Calculated properties

compound	symmetry	case	method	calculated electronic band gap [eV]
TaVPd	P4mm	at 4.5 GPa	DFT (LDA)	0.00